HSE06 predicts that the F_O-F_O associate in ferroelectric orthorhombic HfO2 (charge +1, spin 1/2, on the O site with 3 Hf at a mean 2.10 Å and the O site with 3 Hf at a mean 2.10 Å, about C1 symmetry, nucleus: Hf with 7 O at 2.05 to 2.23 Å, 3.34 Å from the atom with the most spin) (remark: hardly checked against measurements for such a metal; this charge is never the stable one; the electron may be partly the host's own; the orbital term is left out, and may be large; the isotropic part lacks core polarization) has an A_iso(¹⁷⁷Hf) of 35.5 MHz and a dipolar ¹⁷⁷Hf hyperfine coupling constant T (A∥ = a_iso + 2T) of -0.94 MHz.